Simulation summary

| crystal | symmetry | case | theory | result |
|---|---|---|---|---|
| Ge₂SiC | #8 | +3% uniaxial deformation along [001] | PET-MAD-S 1.6 (machine-learned potential) | volume per atom 16.2 Å^3/atom |
| Nb₃Te₅Se | #8 | - | r²SCAN | volume per atom 25.5 Å^3/atom |
| AlB3N4 | P-4m2 | +3% biaxial strain in the (110) plane, other dimensions held | GGA-PBE | hole conductivity effective mass (directional harmonic mean) 0.761 m0; E_strained − E_unstrained 26.73 meV atom⁻¹; mean in-plane normal stress in the tension-positive convention 20.23 GPa |
| HfZrTiS₆ | - | two-dimensional crystal | GGA-PBEsol | ionization potential (IP) 6.25 eV |